Simulation summary

| formula | symmetry | method | result |
|---|---|---|---|
| orthorhombic Ba2GaZn3 | Fmmm, #69 | r2SCAN | Ba 5p orbital occupancy per atom 6.0; centroid of the occupied Ba 5p PDOS (EF = 0) -13.89 eV; Zn 3d orbital occupancy per atom 10; centroid of the occupied Zn 3d PDOS (EF = 0) -7.35 eV; Ga 4s orbital occupancy per atom 1.7; centroid of the occupied Ga 4s PDOS (EF = 0) -5.78 eV |
| orthorhombic Sn5Sr | Immm, #71 | r2SCAN | Sn 5s orbital occupancy per atom 1.6; centroid of the occupied Sn 5s PDOS (EF = 0) -6.90 eV; Sn 5p orbital occupancy per atom 2.6; centroid of the occupied Sn 5p PDOS (EF = 0) -2.82 eV |